crystal & space group & functional & bulk modulus B [GPa] \\
\hline
F13H4PSr2 & P4122 & r²SCAN & 36 \\
BaAgSb & P-6m2 & r2SCAN+rVV10 & 46 \\